Calculated properties

According to r2SCAN meta-GGA, K₃S₈Sc₃Sn (No. 166) has a cv at 298 K of 0.548 J/g·K.

According to r2SCAN meta-GGA, Ga₃Os (No. 136) has a cv at 298 K of 0.235 J/g·K.

At the r2SCAN meta-GGA level, CoGa2S4 (I-42m) shows a cv at 298 K of 0.474 J/g·K.

According to r2SCAN+U, lithium cobalt silicate (Li₂CoSiO₄) (No. 33) has a cv at 298 K of 0.823 J/g·K.

According to r2SCAN meta-GGA, Ag₂Cr₂GeS₆ (No. 12) has a cv at 298 K of 0.418 J/g·K.

At the r2SCAN+U+rVV10 level, thallium manganese chloride (TlMnCl₃) (No. 62) shows a cv at 298 K of 0.327 J/g·K.

At the r2SCAN meta-GGA level, F₆SrZn₂ (No. 162) shows a cv at 298 K of 0.594 J/g·K.

At the r2SCAN meta-GGA level, orthorhombic Eu₂O₅Ti shows a cv at 298 K of 0.366 J/g·K.

According to r2SCAN meta-GGA, Ge₆La₃N₁₁ (No. 100) has a cv at 298 K of 0.360 J/g·K.

At the r2SCAN meta-GGA level, Ca11Fe2N10 (Cm) shows a cv at 298 K of 0.675 J/g·K.

At the r2SCAN meta-GGA level, AsGd₂O₈V (No. 119) shows a cv at 298 K of 0.392 J/g·K.

According to r2SCAN+rVV10, H₄NaO₈PS (No. 4) has a cv at 298 K of 0.911 J/g·K.

At the r2SCAN+rVV10 level, SnPO3F (P21/c) shows a cv at 298 K of 0.481 J/g·K.

According to r2SCAN+rVV10, MgCdSe2 (Pmc21) has a cv at 298 K of 0.318 J/g·K.

At the r2SCAN meta-GGA level, orthorhombic rubidium perchlorate shows a cv at 298 K of 0.554 J/g·K.

At the r2SCAN+rVV10 level, diborane (B₂H₆) (No. 14) shows a cv at 298 K of 2.58 J/g·K.

At the r2SCAN meta-GGA level, Ca₂Cu₃O₅ (No. 65) shows a cv at 298 K of 0.587 J/g·K.

According to r2SCAN+rVV10, Ba3PtS2 (Immm) has a cv at 298 K of 0.216 J/g·K.

According to r2SCAN meta-GGA, Ba3P6O6N8 (P-3) has a cv at 298 K of 0.441 J/g·K.

According to r2SCAN+rVV10, AsCaMgSbSr (No. 36) has a cv at 298 K of 0.340 J/g·K.

According to r2SCAN meta-GGA, GaO₃Y (No. 15) has a cv at 298 K of 0.466 J/g·K.

According to r2SCAN meta-GGA, sodium yttrium orthosilicate (NaYSiO₄) (No. 62) has a cv at 298 K of 0.616 J/g·K.

At the r2SCAN meta-GGA level, ZrO2 (Pca21) shows a cv at 298 K of 0.458 J/g·K.

At the r2SCAN meta-GGA level, Y4TiSi2O9F6 (Cmcm) shows a cv at 298 K of 0.572 J/g·K.

At the r2SCAN meta-GGA level, Cu₃S₃TaTe (No. 160) shows a cv at 298 K of 0.308 J/g·K.

According to r2SCAN+rVV10, AlInTe₄Zn (No. 82) has a cv at 298 K of 0.232 J/g·K.

According to r2SCAN meta-GGA, As₄BeCdSi₂ (No. 82) has a cv at 298 K of 0.365 J/g·K.

At the r2SCAN+rVV10 level, Bi2OS2 (C2/m) shows a cv at 298 K of 0.226 J/g·K.

At the r2SCAN meta-GGA level, GaInMgS₄ (No. 82) shows a cv at 298 K of 0.462 J/g·K.

At the r2SCAN meta-GGA level, CrVO4-type indium phosphate (No. 63) shows a cv at 298 K of 0.470 J/g·K.

According to r2SCAN+rVV10, SbScTe₃ (No. 62) has a cv at 298 K of 0.220 J/g·K.

According to r2SCAN+rVV10, Cd₄MgSe₅ (No. 82) has a cv at 298 K of 0.274 J/g·K.